Computed values

Calculations on CsAgP2O6 in P2_1/c with r2SCAN yield a Bader volume averaged over Cs sites of 35.0 Å^3, a Bader volume averaged over Ag sites of 22.0 Å^3, a Bader volume averaged over P sites of 3.0 Å^3 and a Bader volume averaged over O sites of 16.5 Å^3. Calculations on SrMo6Te8 in R-3 with r²SCAN+rVV10 yield a DOS at E_F of 0.44 per eV per atom. With r²SCAN+U, we obtain for MnHfTiO6 in P4_2nm an effective hole mass parallel to the ab plane of 1.9 mₑ and a c-axis hole effective mass of 2.2 mₑ. Calculations on Ti5VFe4 in P4/mmm with r2SCAN yield a maximum local spin magnetic moment μ_spin within a sphere of 1.81 Bohr magnetons. Calculations on Li3YSe3 in R-3 with r2SCAN yield an average Bader charge of Li of 0.88 e, an average Bader charge of Y of 1.98 e and an average Bader charge of Se of -1.54 e. With r2SCAN, we obtain for Ho3FeB7 in Cmcm a maximum ρλ over the transport axes of 52.8 ×10⁻¹⁶ Ω m² and a transport spin polarization of 3 %. With r2SCAN, we obtain for Ba6SrCa8 in R-3 (remark: metallic, and in good metals electrons carry most of the heat) a ratio of bulk modulus to shear modulus of 2.45, a speed of sound (longitudinal) of 2.64 km/s, a transverse sound velocity of 1.36 km/s, a mean sound speed of 1.52 km/s, a T_D of 121 K and a glass limit of κ_lat of 0.21 W/(m·K). With r2SCAN, we obtain for Pd4Pt2Sn in C2/m an enthalpy of formation of -0.3 eV/atom.